Compound & Space group & Case & experimental value & Method & Remark & Result \\
\hline
scandium tin nitride Sc$_{7}$Sn$_{3}$N$_{2}$ & I4/mmm, #139 & - & - & r²SCAN, from the optical spectrum & - & Drude plasma frequency 2.33 eV \\
niobium molybdenum sulfide NbMoS$_{4}$ & Pm, #6 & - & - & rev-vdW-DF2 & - & crystal density 4.78 g/cm3; energy relative to the most stable decomposition products 9 meV atom⁻¹; DOS at the Fermi level 0.46 per eV per atom \\
scandium sulfide Sc$_{2}$S & P4/nmm, #129 & (110) surface & - & DFT (r2SCAN) & - & electron work function 3.12 eV \\
Co3Ga & P63/mmc & - & - & DFT (r2SCAN) & - & mean atomic volume 11.4 A^3/atom \\
Gd-Pb compound GdPb$_{3}$ & Pm$\bar{3}$m, #221 & - & - & r²SCAN+rVV10 & - & net magnetic moment μ 0.00 μB per atom \\
yttrium aluminum selenide YAlSe$_{3}$ & Pnma, #62 & - & - & hybrid DFT (HSE06) & - & theoretical bandgap 1.31 eV \\
Ru-Rh compound Ru$_{3}$Rh$_{7}$ & C2/m, #12 & - & - & DFT (r2SCAN) & - & ΔH$_{f}$ 0.03 eV per atom \\
magnesium mercury sulfide Mg$_{2}$HgS$_{3}$ & Cmc2$_{1}$, #36 & - & - & DFT (r2SCAN) & - & mean atomic volume 23.7 A^3/atom \\
RhO2 & P42/mnm & - & density 7.2 g/cm³ & DFT (r2SCAN) & - & crystal density 7.18 g/cm3; energy relative to the most stable decomposition products -211 meV atom⁻¹; atomisation energy per atom 4.65 eV per atom; DOS at the Fermi level 0.43 per eV per atom \\
CsBr3 & Pnma & - & - & hybrid DFT (HSE06) & - & theoretical bandgap 3.32 eV \\
gadolinium tungsten oxide Gd$_{2}$WO$_{6}$ & P2$_{1}$2$_{1}$2$_{1}$, #19 & - & - & r²SCAN+U & the magnetic order is undecided & largest local moment 6.87 μB; μ$_{0M}$ 0.00 T; magnetic energy difference ΔE = E$_{other}$ − E$_{FM}$ (lowest-energy other order) -1 meV per magnetic atom \\
Pd-In compound Pd$_{5}$In$_{2}$ & Ibam, #72 & - & - & DFT (r2SCAN) & - & avg. imaginary dielectric constant from band-to-band transitions (800–2500 nm) 29.0; ⟨σ$_{abs}$⟩/V over the 700–1350 nm band for a small sphere in H₂O 5.2 μm² per μm³; ⟨σ$_{abs}$⟩/V over the 400–700 nm band for a small sphere in H₂O 20.8 μm² per μm³ \\